Formula; Case; Functional; Remark; ¹⁷O C_Q [MHz]
amorphous In-Ga-Zn oxide (In:Ga:Zn = 2:1:1); "O atom (bonded to 2 In and 1 Zn; 3.42 Å from the defect) at interstitial H (charge -1; as a hydroxyl; nearest metals Zn at 2.4 Å, Ga at 2.9 Å, In at 2.9 Å, In at 2.9 Å and In at 3.0 Å)"; LAK on r²SCAN geometries; "such values missed their lab check; a learned potential made the glass; it may ionize in a larger cell; metals trap two of the electrons, and in HSE06 such forms are almost never as stable as charge +1"; 2.12
amorphous InGaZnO4 (cooled at 3 K/ps); "O atom (bonded to 2 In and 2 Zn; 3.70 Å from the defect) at an O vacancy holding one H (charge -1; as H on metal; the missing O was bonded to 3 In; nearest metals In at 1.6 Å, In at 2.1 Å, In at 2.2 Å, Ga at 2.9 Å and Ga at 3.5 Å)"; HSE06 on r²SCAN geometries; "such values missed their lab check; a learned potential made the glass; metals trap two of the electrons, and in HSE06 such forms are almost never as stable as charge +1"; 2.82
amorphous indium gallium zinc oxide with an atomic ratio of In:Ga:Zn = 3:1:2; "O atom (bonded to 3 In and 1 Zn; 3.05 Å from the defect) at interstitial H (charge -1; as H on metal; nearest metals Zn at 1.7 Å, In at 1.9 Å, Ga at 2.4 Å, Zn at 3.2 Å and In at 3.3 Å)"; HSE06 on r²SCAN geometries; "such values missed their lab check; a learned potential made the glass; usually not the lowest form at this charge"; -1.98